Computed values

AuAlTe₂ in No. 122 by r²SCAN => density 6.64 g/cm³, energy above competing phases 40 meV/atom, cohesive energy 3.23 eV/atom
Pr₂ZnSb₄ in No. 115 by r²SCAN => density 7.02 g/cm³, energy above competing phases -4 meV/atom, states at Fermi level 0.36 per eV per atom
Rb₃Ca₂VMo₂O₁₂ in No. 15 by r²SCAN => density 3.65 g/cm³, energy above competing phases 12 meV/atom, cohesive energy 5.43 eV/atom
TlBa₂F₇ in No. 14 by r2SCAN+rVV10 => density 6.29 g/cm³, energy above competing phases -29 meV/atom, cohesive energy 4.72 eV/atom
KZnH₂F in No. 62 by r²SCAN => density 2.58 g/cm³, energy above competing phases 133 meV/atom, cohesive energy 2.61 eV/atom
Pb2ThS4 in I-42d by r²SCAN => density 7.61 g/cm³, energy above competing phases 77 meV/atom, cohesive energy 4.64 eV/atom
TlBiTe₂ in No. 227 by r2SCAN+rVV10 => density 8.05 g/cm³, energy above competing phases 6 meV/atom, cohesive energy 2.82 eV/atom [lab value: TlBiTe2 (R-3m): density 8.06 g/cm³]
ScSbO₄ in No. 13 by r²SCAN => density 5.47 g/cm³, energy above competing phases -88 meV/atom, cohesive energy 5.52 eV/atom
UCoC2 in P4/nmm by r²SCAN => density 12.07 g/cm³, energy above competing phases 29 meV/atom, cohesive energy 6.52 eV/atom, states at Fermi level 0.58 per eV per atom
Ca₃SnTe₄ in No. 166 by r2SCAN+rVV10 => density 4.84 g/cm³, energy above competing phases 26 meV/atom, cohesive energy 4.01 eV/atom
MgSb₂Se₂S₂ in No. 62 by r²SCAN => density 4.53 g/cm³, energy above competing phases 38 meV/atom, cohesive energy 3.19 eV/atom
Cs₄BiFeO₆ in No. 38 by r2SCAN+U => density 5.81 g/cm³, energy above competing phases 34 meV/atom
Cu₃Ta₇O₁₉ in No. 176 by r2SCAN+U => density 8.60 g/cm³, energy above competing phases 9 meV/atom
NbS in P-6m2 by r²SCAN => density 6.64 g/cm³, cohesive energy 5.76 eV/atom, states at Fermi level 0.631 per eV per atom
HfTeS in C2/m by r2SCAN+rVV10 => density 6.98 g/cm³, energy above competing phases 19 meV/atom, cohesive energy 5.47 eV/atom, states at Fermi level 0.11 per eV per atom
CuCo₂P₂N₅ in No. 36 by r2SCAN+rVV10 => density 5.26 g/cm³, energy above competing phases -22 meV/atom, cohesive energy 4.81 eV/atom